## KPb2LaBr8 (P2/m, #10)
r2SCAN+rVV10 results
electron band mass: 0.81 m₀

## (NH4)2C8O4F4 (C2/m, #12)
r2SCAN+rVV10 results
EFG Vzz (O): -12.5 ×10²¹ V/m²
η of the EFG at O: 0.56
O NQCC (absolute value): 7.76 MHz
highest-frequency O NQR line: 2.21 MHz
EFG Vzz (N): -0.27 ×10²¹ V/m²
η of the EFG at N: 0.64

## Ca2HfS4 (Cmmm, #65)
r2SCAN shifted to the HSE06 gap results
refractive index for 589 nm light polarised parallel to the a-axis: 2.31
nb(589 nm): 2.39
refractive index at 589 nm for light polarized along c: 2.54

## La4GaTe3 (P2/c, #13)
r2SCAN+rVV10 results
La 5d PDOS at EF (states/eV/La atom): 0.52
La 4f PDOS at EF (states/eV/La atom): 0.081
Ga 4s PDOS at EF (states/eV/Ga atom): 0.002
Ga 4p PDOS at EF (states/eV/Ga atom): 0.32
Te 5s PDOS at EF (states/eV/Te atom): 0.002
Te 5p PDOS at EF (states/eV/Te atom): 0.057